Computed values

single Mo adatom on Mo(110) with 25% of the surface-layer atoms replaced by W by r2SCAN+rVV10 (remark: the added element's arrangement is assumed) → nearest-neighbour distance to Mo at the preferred adsorption site 2.39 angstrom, height above the topmost atom of the clean surface at the most stable adsorption site 1.81 angstrom, Bader charge q in the most favorable site -0.11 e, absolute value of the Hirshfeld-projected spin moment on the adatom, most stable site 0.00 μ_B